We ran SevenNet-l3i5+D3(BJ) (machine-learned potential) on COSe (R3m, no. 160) (under biaxial strain of +1.5% in the (10-10) plane) and found that its lowest optical phonon at the zone centre (negative if imaginary) is 42.08 cm⁻¹. When Si2CAs4 (Aea2, no. 41) is calculated with r²SCAN, the formation energy is 0.46 eV/atom. When Hf3V2Se9Te (P3m1, no. 156) is calculated with PBEsol+DMFT, the largest lasting moment of a d shell in the paramagnet is 1.166 μB, the largest instantaneous moment of a d shell is 2.118 μB and the mass enhancement of the quasiparticles is 2.128. When Ti3Cr5 (Im-3m, no. 229) is calculated with MN15-L (remark: doubtful), the magnetic moment is 0.69 μB/atom.